Computed values

Formula  Symmetry  System  Method  Remark  Result
polar Pca2₁ phase of Hf0.5Zr0.5O2 with 6.25 cat.% Y and 6.25 cat.% Ta  -  clamped to the polar phase's (001) plane at +2% biaxial strain, in its own lowest orientation, one quasi-random Hf14Zr14Y2Ta2O64 cell  HSE06 on r2SCAN+rVV10 geometries  not checked against measurements  energy relative to the polar Pca21 film -11.2 meV per formula unit
diamond cubic Si  Fd-3m  Y on Si's site  r2SCAN with HSE06 band edges  not converged with the cell's size; a charge may not be stable; unreliable, as a larger cell changes the relaxation energy greatly; this method missed its lab check on levels  relaxation energy (hole capture at charge -1) 0.22 eV
hydroxyl-covered m-HfO2(-111) with terminal OH at 2.3/nm², bridging OH at 2.3/nm² and H2O at 2.3/nm²  -  Ru atom (bonded to 4 O, and to 2 O of the surface) of intact adsorbed RuO4, coverage 0.76 per nm²  r2SCAN ΔSCF on r2SCAN+rVV10 geometries  not checked against measurements; a bond of the surface opens; less sure, as electrons probably drifted into a level that the hole pulls down; less sure for a transition metal in a compound  core-level Ru 3d5/2 binding-energy shift (relative to Ru bonded to 4 O in gaseous RuO4) -3.48 eV; final-state (screening) part of the Ru 3d5/2 shift (relative to Ru bonded to 4 O in gaseous RuO4) -2.92 eV
a-In–Ga–Zn–O with cation ratio In:Ga:Zn = 5:1:3  -  O atom (bonded to 3 In and 1 Zn; 2.93 Å from the defect) at interstitial H (charge -1; as H on metal; nearest metals Zn at 1.7 Å, In at 1.9 Å, In at 2.7 Å, In at 3.3 Å and Ga at 3.3 Å)  HSE06 on r2SCAN geometries  such values missed their lab check; a learned potential made the glass; usually not the lowest form at this charge  quadrupole coupling C_Q of ¹⁷O 2.10 MHz
fivefold site of GaF3(01-12)  -  reaction Ga* + F* + H2O(g) → Ga(OH)* + HF(g) at a top Ga atom (originally bonded to 5 F), 2.01 nm² cell  r2SCAN+rVV10  not checked against measurements  reaction energy of the ligand's uptake -0.28 eV
the gas-phase abstraction SiH(CH3)3 + F → Si(CH3)3 + HF  -  -  ωB97X-D3(BJ)  -  F-H distance (new bond in the second product) 0.93 Å; F-H Mayer bond order (new bond in the second product) 0.97; Hirshfeld charge on the F in the second product -0.22 e
(CH3)3CNH2* dissociation to CH3C(CH2)(CH3)NH2* + H* at the (111) surface of platinum  -  -  harmonic transition-state theory on r2SCAN+rVV10//rev-vdW-DF2  the same calculation in rev-vdW-DF2 missed its lab check on barriers  log10 of the forward rate constant in s⁻¹ (200 °C) 5.5; log10 of the forward rate constant in s⁻¹ (300 °C) 6.7; log10 of the forward rate constant in s⁻¹ (400 °C) 7.6; log10 of the backward rate constant in s⁻¹ (300 °C, per site at unit coverages) 4.3; log10 of the reaction probability per collision from the gas (300 °C) 0.0
an O vacancy near the interface of SiO2 on relaxed Si0.5Ge0.5(001)  -  3.1 Å into the amorphous SiO2 from interface 1, at a site bonded to 2 Si, Fermi level at the VBM of Si0.5Ge0.5, against O2 molecules  DFT (r2SCAN)  one site in one model; not converged with the cell's size; not checked against measurements  formation energy (charge +2) 9.44 eV
rhombohedral LaAlO3  R-3c  Rh on La's site  DFT (r2SCAN)  this charge state isn't settled  distance from the Rh atom to its nearest neighbour, O (charge +3) 1.77 Å; displacement of the Rh atom from the lattice site (charge +3) 0.84 Å
a-InZnO (In:Zn = 1:1)  -  O atom (neighbours Zn at 1.96 Å (which has 4 O), Zn at 1.98 Å (4 O), In at 2.09 Å (5 O), In at 2.28 Å (6 O)), defect-free, quenched sample 7, 1 eV broadening, energy scale calibrated to ZnO's measured peak  r2SCAN with half a core hole  not checked against measurements; a learned potential made the glass  peak cross-section of the O K-edge absorption (1st of 2 peaks) 0.86 Mb; peak cross-section of the O K-edge absorption (2nd of 2 peaks) 1.12 Mb
gas-phase ligand exchange between GaH2F and SiH4 to form GaH3 and SiH3F  -  -  transition-state theory with Eckart tunneling on r2SCAN-D4//ωB97X-D3(BJ)  not checked against measurements  log10 of the rate constant in cm³ molecule⁻¹ s⁻¹ (100 °C, high-pressure limit) -15.1; log10 of the rate constant in cm³ molecule⁻¹ s⁻¹ (200 °C, high-pressure limit) -14.6; log10 of the rate constant in cm³ molecule⁻¹ s⁻¹ (300 °C, high-pressure limit) -14.2; log10 of the rate constant in cm³ molecule⁻¹ s⁻¹ (400 °C, high-pressure limit) -13.9
reactant complex of the gas-phase reaction Mo(MeCp)(CO)(NO) + Si(NH2)(OSiH3)3 → MoH(NHSi(OSiH3)3)(MeCp)(CO)(NO)  -  singlet; second reactant: a molecular model of an amino group on oxide; surface modeled: silicon oxynitride  ωB97M-V//ωB97X-D3(BJ)  not checked against measurements  enthalpy at 298 K relative to the separated reactants -168.1 kJ/mol
ZrI4 on the Al-terminated (110) surface of D0₂₃ ZrAl3  -  -  optB88-vdW//rev-vdW-DF2  the same calculation in rev-vdW-DF2 missed its lab check  adsorption energy (negative if bound) -2.72 eV; formation energy (against Zr(s), HI(g) and H2(g)) -8.06 eV
C  Fd-3m  S on C's site, net spin 0 μB at charge +2 and 1 μB at charge +1  hybrid DFT (HSE06)  such barriers missed their lab check, and real ones can be far lower  Marcus capture barrier (hole capture at charge +1) 2.09 eV
the reaction SiH2I2* → SiHI2* + H* on Co/Si-terminated CoSi(100) precovered with 0.6 iPr-dad per nm²  -  1.56 nm² cell, iPr-dad: 1,4-diisopropyl-1,4-diazabutadiene  optB88-vdW//rev-vdW-DF2  not checked against measurements; an adsorbed state may be short-lived; it may split as it lands  reaction energy (each species adsorbed separately) -0.36 eV
Al(N(CH3)2)3 adsorbed on Al-terminated RuAl(100) precovered with 3.1 N(CH3)2 per nm²  -  1.61 nm² cell  rev-vdW-DF2  this method missed its lab check on clean surfaces; the layer rearranges into a higher form than its reference, and a lower one may exist; the search may have missed a lower arrangement of the layer  adsorption energy (negative if bound) -2.30 eV; change in adsorption energy from the clean surface (positive if weaker) 0.65 eV